Q: What does GAM give for Mg3Ni5PdSb3 (space group Imm2)?
A: The density of states within about 0.4 eV of the Fermi energy is 0.446 states/eV per atom and the ΔH_mix relative to MgPd2Sb (Fm-3m) and MgNi2Sb (Fm-3m) is 18.03 meV/atom.

Task: estimate the LDA result for Pb3Sn2SeTe4 (space group I4mm) (uniaxially strained by +1.2% along [100]).
Answer: E_strain 0.754 meV/atom and uniaxial stress σ (positive in tension) 0.622 GPa

Q: What does r2SCAN give for Nb3Ru (space group P4/mmm)?
A: The density of states within about 0.2 eV of the Fermi energy is 0.609 states/eV per atom, the mean Fermi velocity ⟨vF⟩ is 4.768 10⁵ m/s, the arithmetic mean of the Voigt and Reuss shear moduli is 74.02 GPa, the VRH Young's modulus is 199.2 GPa, the elastic stiffness constant C11 is 319.7 GPa and the elastic stiffness constant C12 is 192.1 GPa.

Q: What does SevenNet-0 (machine-learned potential) give for Ga2InAsS3 (space group Cm)?
A: The E_form is -0.51 eV per atom.